Simulation summary

Task: estimate the PBEsol ΔSCF on r2SCAN+rVV10 geometries result for a surface Ti atom (bonded to 7 Si, and to F and N of the adsorbate; 0.1 Å above the adsorbate-free surface's top heavy atom) beside reacted NF3 (split into N (on Si and Ti), F (on Si) and 2 × F (on Ti)) on pristine (001) facet of C54-type TiSi$_{2}$ (surface coverage 0.64 nm⁻²) (remark: its lab check passed, but had no case like this; the thin slab distorts; the surface is metastable, as it has a lower form; its calibration, in a metal, may not carry over; other products may be lower).
Answer: core-level Ti 2p3/2 binding energy (from the Fermi level, calibrated to one measured line) 454.51 eV

Task: estimate the r2SCAN ΔSCF on r2SCAN+rVV10 geometries result for a surface Ti atom (bonded to 5 N, and to As of the adsorbate; 0.1 Å below the adsorbate-free surface's top heavy atom) beside intact adsorbed AsH3 on clean TiN(100) surface (surface coverage 0.86 nm⁻²) (remark: its lab check passed, but had no case like this; its calibration, in a metal, may not carry over).
Answer: core-level Ti 2p3/2 binding energy (from the Fermi level, calibrated to one measured line) 454.76 eV